Calculated properties

Within rev-vdW-DF2, MgCuO2 (Cm) is found to have an average distance from the Cu site to its 3 nearest neighbors of 1.991 angstrom.
La2Cu2ZnSn (Pc) was studied in GGA-PBEsol, where its average distance from the Cu site to its 3 nearest neighbors equals 2.525 angstrom.